Simulation summary

amorphous HfO₂ with 6.7 OH per 100 Å² of surface, reaction O-H* + Hf(NMe2)4 → O-Hf(NMe2)3* + HNMe2 (Hf(NMe2)4 = tetrakis(dimethylamido)hafnium) at a full inhibitor layer of benzoic acid (bound by PhCOOH + OH* → C7H5O2* + H2O; 5.0 per nm²), less one molecule per cell,, 1.19 nm² cell | HSE06-D3(BJ)//r2SCAN+rVV10 (remark: not checked against measurements; a surface atom is drawn up, over an unknown barrier; one patch of a glass that a learned potential made; the inhibitors move aside, over an unknown barrier) | reaction energy before product desorption, relative to the separated reactants 1.39 eV